Computed values

* reaction Ir(hfac)(CO)2* → Ir(CO)2* + hfac* on Ir(111) precovered with 5.6 CO per nm², 1.61 nm² cell, hfac: hexafluoroacetylacetonate: rev-vdW-DF2 (remark: DFT didn't follow the whole path) transition-state Ir–O bond length for the bond being broken 2.87 Å, rigid-slab imaginary frequency at the first-order saddle point, given as a positive number 34 cm-1, net atomic Bader charges summed over the adsorbate in the transition state -0.78 e, ZPE(TS) − ZPE(reactant state) -0.03 eV